Calculated properties

monoclinic ordered Ga1.5Al0.5O3 (P2/m, No. 10) | r²SCAN | volume: 10.2 Å³/atom
monoclinic AgFe3S5 (P2_1, No. 4) | r²SCAN | volume: 21.2 Å³/atom
GaAl2MoTe6 (P2/c) | r²SCAN+rVV10 | volume: 27.1 Å³/atom
trigonal MnZn2As2 (P-3m1, No. 164) | r²SCAN | volume: 18.6 Å³/atom
monoclinic BiAlRuTe5 (Cm, No. 8) | r²SCAN+rVV10 | volume: 31.0 Å³/atom
rhombohedral TaW4C5 (R3m, No. 160) | r²SCAN | volume: 10.6 Å³/atom
MgTiTe (P3m1) | r²SCAN+rVV10 | volume: 27.3 Å³/atom
trigonal InGa2Ge3 (P-3m1, No. 164) | r²SCAN | volume: 22.5 Å³/atom